{"formula": "MgZnSe2", "sg": "P-4m2", "case": "interstitial P, an ordered alloy", "xc": "DFT-HSE06", "remark": "the guest may have taken a host atom's site", "distance between P and its nearest neighbor Se in the +3 charge state [Å]": 2.27}
{"formula": "rock-salt PbSe", "sg": "Fm-3m", "case": "interstitial P", "xc": "r²SCAN+rVV10", "remark": "this charge state isn't settled", "distance between P and its nearest neighbor Se in the +3 charge state [Å]": 2.24, "distance between P and its nearest neighbor Se in the 0 charge state [Å]": 2.18, "distance between P and its nearest neighbor Se in the -1 charge state [Å]": 2.20}